Calculated properties

- Pd diffusion along the symmetric tilt grain boundary of hcp Ru with boundary plane (10-12) and tilt axis [1-210]: r²SCAN (remark: this method missed its lab check) segregation energy referenced to the solute's lowest-energy site in bulk Ru (negative values favor segregation) -0.33 eV